## BiLiCa (space group I4/mmm, No. 139)
PBEsol results
volume: 26.9 Å³ per atom